Computed values

With rev-vdW-DF2, we obtain for atomic H adsorbed on Al-terminated RuAl(100) precovered with 16.7 O per nm² (1.07 nm² cell) (remark: the surface itself rearranges; the layer rearranges into a lower form than its reference; the layer has a lower arrangement that the search missed) a d_min(H–Ru), adsorbate H to surface Ru of 1.76 Å.